Calculated properties

[BEEF-vdW on rev-vdW-DF2 geometries] clean Ir(111) single-crystal surface, ordered monolayer of the amine C6H7N (R-NH2 → RNH2*, R = phenyl), 3.93 molecules per nm², 2 per cell (remark: this kind of calculation missed its lab check; such changes were mostly too negative): work function shift relative to the uncoated surface = -2.56 eV
[HSE06 on r2SCAN geometries] amorphous phase of In-Ga-Zn-O with 2:1:3 cation stoichiometry, O atom (bonded to 2 In and 2 Zn; 3.37 Å from the defect) at an O vacancy holding two H (charge +2; as one H on metal and a hydroxyl; the missing O was bonded to 4 In; nearest metals In at 2.2 Å, In at 2.2 Å, In at 2.5 Å, Zn at 3.0 Å and In at 3.1 Å) (remark: such values missed their lab check; a learned potential made the glass; includes a lasting rearrangement of the glass): electric quadrupole coupling constant C_Q of the O-17 nucleus = 3.22 MHz
[HSE06 on r2SCAN geometries] amorphous In-Ga-Zn oxide (In:Ga:Zn = 5:1:6), O atom (bonded to 2 In and 3 Zn; 3.85 Å from the defect) at interstitial H (charge +1; as a hydroxyl; nearest metals Ga at 2.6 Å, In at 2.7 Å, In at 2.8 Å, In at 2.9 Å and Zn at 3.3 Å) (remark: such values missed their lab check; a learned potential made the glass): electric quadrupole coupling constant C_Q of the O-17 nucleus = 2.97 MHz
[r2SCAN+rVV10] HfF4 (amorphous), reaction Hf(NMe2)2* + F* + HNMe2(g) → Hf(NMe2)3* + HF(g) at a top Hf atom (originally bonded to 6 F), 1.39 nm² cell (remark: not checked against measurements; a state may be metastable; one site of one small amorphous model): reaction energy of the ligand's uptake = 1.06 eV
[PBEsol] 4-atom rhodium nucleus on the clean monoclinic ZrO2(-111) surface, unreacted with the surface (remark: the same calculation in r2SCAN+rVV10 missed its lab check): energy of the heaped or upright form relative to the flat-lying form = -0.85 eV
[r2SCAN with HSE06 band edges] InAl3P4 (P-43m, #215), interstitial zinc atom (Zn_i), an ordered alloy, with the pure elements as reservoirs (remark: a lower state may be missing; not checked against measurements): defect formation energy with E_F halfway between the VBM and CBM = 1.81 eV, most stable charge state with the Fermi level at midgap = 2 e
[transition-state theory on r2SCAN+rVV10 with PBEsol's prefactor] single Rh adatom at an Sn-substituted A-type step of Rh(111), with every second edge atom replaced by Sn (remark: this method missed its lab check on barriers; the slab's magnetism may be an artefact; the added element's arrangement is assumed; the prefactor is assumed, and may be tenfold off): Γ_ex per path for step descent at 25 °C = 2e+10 s⁻¹, Γ_ex per path for step descent at 100 °C = 5.9e+10 s⁻¹, Γ_ex per path for step descent at 250 °C = 2e+11 s⁻¹
[LAK on r2SCAN geometries] amorphous GaZnO_x (Ga/Zn = 5/1), Zn atom (bonded to 4 O; 3.16 Å from the defect) at interstitial H (charge -1; as a hydroxyl; nearest metals Ga at 2.3 Å, Zn at 2.4 Å, Ga at 2.6 Å, Ga at 3.1 Å and Zn at 3.2 Å) (remark: such values missed their lab check; a learned potential made the glass; metals trap two of the electrons): ⁶⁷Zn C_Q = 21.9 MHz